DFT results

We ran PBEsol on monoclinic B8P3N5 (space group No. 8) and found that its harmonic mean of the directional hole effective masses is 0.318 m_0 and its BN–BP mixing energy (P63mc endmembers as reference) is 474.9 meV per atom.

When Sb_Si in tetragonal SiO2 (space group No. 140) (site fraction 1/8) is calculated with PBE+D3, the calculated largest energy gap near the Fermi level is 2.815 eV and the calculated HOMO-LUMO energy gap ΔEHL is 0.532 eV. Measurements on undoped SiO2 (phase not stated) find a band gap of 9.0 eV (300 K).

When the orthorhombic TaLiO3 (010) surface (space group No. 63) (thickness t = 11.3 Å) is calculated with PET-OMat-S+D3(BJ) (machine-learned potential), the surface energy per unit area is 2.9 J m-2.

When the (110) surface of InPbTe2 (space group P4/mmm) (12.6 Å film) is calculated with LDA, the work function is 4.6 eV.

When orthorhombic Cd4MgSSe4 (space group No. 44) is calculated with PET-OMAD-S (machine-learned potential), the volume per atom is 27 A^3/atom.

We ran revTPSS on Br_Te in B1 PbTe (site fraction 1/16) (remark: doubtful: it includes the strain energy of another functional's geometry) and found that its substitution energy is -0.3 eV.

We ran PBEsol on trigonal Cd12S9Te2Se (space group No. 157) (remark: doubtful: the gap is so narrow that the bands may be inverted) and found that its harmonic mean of the directional hole effective masses is 0.212 m_0.

When the (10-10) surface of Al5GaN6 (space group P31m) (4.7 Å film) is calculated with HSE06@PBE, the calculated VBM–CBM gap is 3.2 eV.